First-principles data

At the SevenNet-l3i5 (machine-learned potential) level, ordered Sc<sub>0.5</sub>Ga<sub>0.5</sub>N (space group P4/mmm) shows a mixing energy relative to ScN and GaN in the Fm-3m structure of 15.21 meV/atom.

At the PBEsol level, ordered Sc<sub>0.25</sub>Ga<sub>0.75</sub>N (space group Pm-3m) (remark: doubtful: it includes the strain energy of another functional's geometry) shows a mixing energy relative to ScN and GaN in the Fm-3m structure of 81.28 meV/atom.